Within r²SCAN, Rh₃Co₃W₂ [Amm2] is found to have a formation energy per atom of -0.07 eV/atom.
Within r2SCAN+rVV10, Ba2OIF [Cmme] is found to have a mean Ba Bader volume of 27.1 Å3, a mean O Bader volume of 17.0 Å3, a mean I Bader volume of 52.4 Å3 and a mean F Bader volume of 16.0 Å3.
ThTlRbCl₆ [P-31c] was studied in r2SCAN+rVV10, where its abs(CQ) for Cl equals 6.57 MHz and its highest nuclear quadrupole resonance frequency of chlorine equals 3.48 MHz.
Within r²SCAN, Al₂Zn₂Mg [I4/mmm] is found to have a calculated electronic band gap of 0.00 eV.
Cs₂GeCl₅F [I4mm] was studied in HSE, where its calculated Eg (direct) equals 3.86 eV and its calculated band gap in the presence of spin-orbit coupling equals 3.86 eV.
Within r²SCAN, Al₂NiY₃ [Pnma] is found to have a minimum nickel–aluminum bond distance d_min of 2.54 angstrom, a minimum yttrium–nickel bond distance d_min of 2.83 angstrom and a minimum yttrium–aluminum bond distance d_min of 2.98 angstrom.
Within r2SCAN+rVV10, Ho(C₂O₄)F·4H₂O [C2/c] is found to have an energy separation ΔE to the next valence band of 0.00 eV.
ZnPd₄Ba₂As₃ [P-4m2] was studied in r²SCAN, where its mean Bader effective charge QB of Ba equals 1.28 e, its mean Bader effective charge QB of Pd equals -0.41 e, its mean Bader effective charge QB of Zn equals 0.32 e and its mean Bader effective charge QB of As equals -0.42 e.
Within r²SCAN, Li3SmHo2S6 [C2/m] is found to have a me* along b of 0.44 m0, an electron effective mass me* along the a direction of 0.44 m0 and an effective mass of electrons along the ab-plane normal of 0.55 m0.
CoMgSc [Cmcm] was studied in r²SCAN, where its NN Co–Co separation equals 2.35 angstrom, its minimum scandium–cobalt bond distance d_min equals 2.64 angstrom and its minimum magnesium–cobalt bond distance d_min equals 2.84 angstrom.
beta-Li3TaO4 [C2/c] was studied in r²SCAN, where its incompressibility equals 102 GPa.
PtSr₂LiO₆ [P2₁/c] was studied in r²SCAN, where its mean Li Bader volume equals 2.8 Å3, its mean Sr Bader volume equals 15.8 Å3, its mean Pt Bader volume equals 10.3 Å3 and its mean O Bader volume equals 12.9 Å3.
RhMnCs₂H₆ [P-3m1] was studied in r²SCAN, where its cell volume per atom equals 18.2 Å^3/atom.
Within r²SCAN, MgP₆N₁₂H₄ [Cmce] is found to have a pressure derivative of the band gap of 17.5 meV/GPa, a calculated volumetric deformation potential of the energy gap of -1.93 eV, a calculated rate of change of the minimum vertical gap with the natural logarithm of volume of -3.62 eV and a bulk modulus of 110 GPa.
PdRuY₄ [C2/c] was studied in r²SCAN, where its plasma frequency ωp equals 2.06 eV, its rms electron group velocity at EF equals 2.34 ×10⁵ m/s, its ρλ equals 29.3 ×10⁻¹⁶ Ω m², its ωp,min equals 1.86 eV, its maximum plasma frequency equals 2.16 eV and its ρ0λ along the best axis equals 27.1 ×10⁻¹⁶ Ω m².
cubic CeBaO₃ was studied in r2SCAN shifted to the HSE06 gap, where its threshold energy for direct absorption of 10 per micrometer equals 5.06 eV, its direct contribution to the absorption coefficient at 589 nm equals 0.00 per μm and its theoretical maximum power conversion efficiency of a 0.5 μm thick solar cell from direct absorption equals 0.0 %.